DFT results

an As dangling bond (backed by one Al, one Ga and one In) with added H near the interface of Al2O3 on As-terminated In0.5Ga0.5As(001) (1.1 Å into the In0.5Ga0.5As from interface 1, the upper As-terminated (001) face of In0.5Ga0.5As against Al2O3) was studied in r2SCAN (remark: one site in one model; this method missed its lab check), where its As-H bond length, charge state 0 equals 1.518 Å, its harmonic wavenumber of the As-H stretching vibration for charge state 0 equals 2155 cm-1, its As-H stretch wavenumber with anharmonic correction, charge 0 equals 2077 cm-1, its harmonic As–D stretching frequency, charge state 0 equals 1535 cm-1 and its As-D stretch frequency including anharmonicity, defect charge 0 equals 1495 cm-1.